First-principles data

## trigonal W2SSe3 (space group P3m1), bismuth at the tungsten position (next to 6 Se), Bi doping level: 25%
SCAN results
calculated gap between filled and empty levels: 0.000 eV

## monoclinic yttrium hafnate (Y2Hf2O7) (space group C2/m), neutral hafnium vacancy, simulation box of 33 atoms
GGA-PBEsol results
net spin moment of the cell: 4 μB
largest spin moment on one atom: 0.785 μB